Calculated properties

1. Ge (Fd-3m), interstitial Ni at the 90° Shockley partial, Burgers vector 1/6⟨112⟩, line along ⟨110⟩, glide plane (111), core structure: glide set, with the double-period reconstruction, one defect per 16.1 Å of line: HSE06 on r2SCAN geometries (remark: the same calculation in r2SCAN missed its lab check in Si; an electronic state is unsure) binding energy to the dislocation (positive if they attract, Fermi level 0.04 eV above the valence band) 0.60 eV, binding energy to the dislocation (positive if they attract, Fermi level 0.61 eV above the valence band) 0.60 eV
2. SiC (P6_3mc), interstitial Al at the C core of the basal 30° Shockley partial, 4H polytype, Burgers vector 1/3⟨1-100⟩, line along ⟨11-20⟩, glide plane (0001), core structure: glide set, with its core atoms paired along the line, one defect per 12.3 Å of line: DFT-r2SCAN (remark: this method missed its lab check in Si) binding energy to the dislocation (positive if they attract, Fermi level 0.44 eV above the valence band) 3.01 eV, binding energy to the dislocation (positive if they attract, Fermi level 1.85 eV above the valence band) 6.31 eV